DFT results

1. ordered TiGe0.5Si1.5 (C2221): r²SCAN density 4.84 g cm⁻³, E_compound − E_competing phases 65 meV/atom, atomization energy per atom 5.02 eV per atom, density of states at the Fermi level 0.36 per eV per atom
2. CdBeS2 (Pna21): HSE calculated smallest direct gap 3.64 eV, calculated E_g^SOC 3.62 eV
3. NiAlCrGeO6 (R3): r2SCAN+U density 5.46 g cm⁻³
4. Zr2(CN2)N2 (P21/c): r²SCAN modulus of rigidity (G) 62 GPa, modulus of elasticity in tension 157 GPa
5. Pt4AgAu (P3m1): r²SCAN formation energy per atom 0.00 eV per atom
6. (0001) HfSi2N4 surface (P-3m1): r2SCAN+rVV10 IE (semilocal DFT) 6.56 eV, semilocal EA 5.12 eV
7. BaIn3Ta4O12 (R-3m): r²SCAN formation energy per atom -2.65 eV per atom
8. MoIr2 (P21/m): r²SCAN density 18.35 g cm⁻³, E_compound − E_competing phases -11 meV/atom, atomization energy per atom 6.99 eV per atom, density of states at the Fermi level 0.51 per eV per atom